## NH4AsO2 (space group P21/c), (10-2) surface, ending in H over N, from the bulk band edges
HSE06 hybrid DFT results
electron affinity (EA): 0.47 eV

## IrAg2SrBr8 (space group P2/m)
r²SCAN+rVV10 results
exfoliation energy (E_exf): 15.0 meV Å⁻²
exfoliation energy: 71 meV/atom
density of states D(EF) of the free-standing layer: 0.51 per eV per atom
monolayer work function: 6.45 eV
single-layer total magnetization: 0.74 μB per formula unit

## (105) CoCu2Ba2O2S2 surface (space group I4/mmm), a half-occupied layer of O termination above Cu, from the bulk band edges
HSE06 hybrid DFT results
electron affinity (EA): 1.77 eV

## (110) L21 SnMnNi2 surface, SnMnNi2 termination above SnMnNi2
r2SCAN meta-GGA results
tensile surface stress τ averaged over in-plane directions: 2.8 N/m

## DyRu2SiC (space group Cmcm), (100) surface, ending in DyRu2SiC over DyRu2SiC
r2SCAN meta-GGA results
surface energy σ: 2.30 J m-2

## 4H-SiC (space group P63mc), scandium-fluorine pair (Sc_Si–F_i)
r2SCAN meta-GGA results
trap level Et − Ev (0/1+): 0.17 eV
trap level Et − Ev (2-/0): 1.13 eV

## (10-11) AlScCO surface (space group R-3m), a half-occupied layer of Sc termination above O, from the bulk band edges
HSE06 hybrid DFT results
ionization energy: 3.07 eV

## Cu2LaSr3O8 (space group Amm2), (La_Sr + Sr_La) defect complex, charge: 0
r2SCAN meta-GGA results
defect formation energy E_form of a closely spaced antisite pair: -0.07 eV

## bismuthinite (Bi2S3) (space group Pnma), (201) surface plane, S termination above 2 Bi, from the bulk band edges
HSE06 hybrid DFT results
ionization energy: 5.98 eV

## Ta1.5Nb1.5B2 (space group P4/mbm), random solid solution
r2SCAN meta-GGA results
volume per atom: 12.6 Å³/atom

## Na2Se3 (space group Pnma), interstitial H
HSE06 hybrid DFT results
trap level Et − Ev (1-/1+): 0.63 eV
trap depth Ec − Et (1-/1+): 0.77 eV

## PbSeS (S fraction 0.622) (space group Fm-3m), random solid solution
r²SCAN+rVV10 results
average lead–selenium nearest-neighbour (NN) separation: 3.05 Å
average lead–sulfur nearest-neighbour (NN) separation: 2.99 Å